HSE06 run on 4H-carborundum, Mg_{Si}–Cl_{C} complex, 4H polytype, charge 0, spin 1/2, on the hexagonal site of C and the quasi-cubic site of Si, about C1 symmetry, nucleus: C with 4 Si at 1.83 to 1.90 Å, 1.83 Å from the atom with the most spin, the lower in isotropic coupling's size of 2 such finished: smallest-magnitude principal component of the carbon-13 HFC tensor = 22.3 MHz, principal ¹³C hyperfine coupling constant of intermediate magnitude = 22.6 MHz, largest-magnitude principal value of the ¹³C hyperfine tensor = 29.0 MHz, part of the ¹³C hyperfine constant a_iso due to core-electron spin polarization = -0.57 MHz